Crystal, Symmetry, System, Method, Remark, Result
Hf(HN(CH3)2)(NH)* → Hf(NH)* + HN(CH3)2* on HfN(100) (mixed Hf/N termination), -, -, rev-vdW-DF2, this method puts whole depositions too far uphill; the program warned about an electronic state, "surface reaction energy ΔE, each adsorbate in its own cell 0.08 eV"
BN, F-43m, "interstitial As, charge -1", r²SCAN, -, smallest eigenvalue of the on-site force-constant matrix of As 39.4 eV/Å²; on-site IFC of As (intermediate axis) 50.1 eV/Å²; largest eigenvalue of the on-site force-constant matrix of As 52.7 eV/Å²
amorphous In-Ga-Zn oxide (In:Ga:Zn = 1:3:2), -, "H atom (neighbours Zn at 1.86 Å (which has 3 O), In at 1.89 Å (5 O); nearest O at 2.38 and 2.48 Å) at an O vacancy holding one H (charge -1; as H on metal; the missing O was bonded to 1 In, 1 Ga and 2 Zn; nearest metals Zn at 1.4 Å, Ga at 1.6 Å, Zn at 2.3 Å, In at 2.4 Å and Ga at 3.4 Å)", LAK on r2SCAN geometries, "such values missed their lab check, which had only other elements; a learned potential made the glass; it may ionize in a larger cell; metals trap two of the electrons, and in HSE06 such forms are almost never as stable as charge +1", electric quadrupole coupling constant C_Q of the ²H nucleus 0.044 MHz; η (EFG) 0.15
third transition state (TS3) in the mechanism by which NH3 breaks the Si–O bond of Si(OH)F2-OSiH3 (a cluster representing SiO2) in water, -, "3 further explicit waters, etchant at 1 mol/L, associative path; at this point: 3 H transfers", B3LYP-D4/C-PCM, -, internuclear distance of the scissile Si–O bond to the leaving group 1.794 Å; magnitude of the unstable-mode frequency 408 cm⁻¹
reaction in which peracetic acid oxidizes the Si–Ge bond of the SiGe model cluster Si(GeH3)2(OH)–GeH3 in water, -, "1 M etchant, +3 explicit H2O, multi-step oxidation", PBE0-D3(BJ)/SMD//B3LYP-D4, this method missed its lab check; the change with temperature is unreliable; ωB97M-V's barriers for Ge and SiGe are far above those from measured etch rates, decadic logarithm of the Eyring–Polanyi rate per bond in s⁻¹ at 80 °C with etchant at 1 mol dm⁻³ -0.5
*CHOH → *COH + *H on the Al/Sc-terminated Al3Sc(111) facet, -, -, rev-vdW-DF2, not checked against measurements, "surface reaction energy ΔE, each adsorbate in its own cell 0.55 eV"
gaseous Rh(Me-amd)2⁺, -, "singlet, cation of: bis(N,N'-dimethylacetamidinato)rhodium", PBE0-D3(BJ)//ωB97X-D3(BJ), a ground state's spin is unsure, E(triplet) − E(singlet) 0.08 eV
bare W(110), -, "ordered monolayer of the thiol C11H24S (R-SH → RS* + ½ H2, R = undecyl), 4.04 molecules per nm², 2 per cell", rev-vdW-DF2, this kind of calculation missed its lab check; such changes were mostly too negative, work function shift relative to the uncoated surface -2.03 eV
"TiO2(110) (rutile, initially clean) following 1:2 O-to-F exchange of 7.8 O/nm²", -, "reaction O(surface) + 2 HF(g) → 2 F(surface) + H2O(g), 1.15 nm² supercell", RPBE//r2SCAN+rVV10, "not checked against measurements; a rebuilt layer, which a real surface needn't reach; sensitive to the slab's thickness", mean differential reaction energy over the range from zero to this coverage -1.03 eV; mean ΔE_rxn from 5.2 nm⁻² up to this coverage -1.04 eV
ZrOs, Pm-3m, r2SCAN structure, r2SCAN + SOC + Boltzmann transport with a constant mean free path, not checked against measurements, "three-axis average of the transverse orbital MR at a field-mean free path product of 100 T nm 0.82 %; three-axis average of the transverse orbital MR at a field-mean free path product of 1000 T nm 45 %; longitudinal orbital magnetoresistance Δρ/ρ at Bℓ = 100 T nm, averaged over three axes 0.043 %; longitudinal orbital magnetoresistance Δρ/ρ at Bℓ = 1000 T nm, averaged over three axes 0.86 %"
I abstraction from adsorbed cyclo[C(CH2CH3)(SiI3)CHCHCHCH] giving adsorbed cyclo[C(CH2CH3)(SiI2)CHCHCHCH] and adsorbed I on Ru/Si-terminated CsCl-type RuSi(110), -, -, r2SCAN+rVV10//rev-vdW-DF2, the same calculation in rev-vdW-DF2 missed its lab check, "activation energy from the adsorbed reactant 0.49 eV; Ea,app (from the gas-phase reactant) -1.04 eV"
gaseous SnMe2(tBu), -, name: (tert-butyl)dimethyltin, binary-encounter-Bethe (BEB) theory on Hartree-Fock orbitals with an ωB97M-V threshold, not checked against measurements, "kiz (Maxwellian, Te = 2 eV) 1e-15 m³/s; kiz (Maxwellian, Te = 3 eV) 6e-15 m³/s; kiz (Maxwellian, Te = 5 eV) 3.2e-14 m³/s; kiz (Maxwellian, Te = 10 eV) 1.5e-13 m³/s"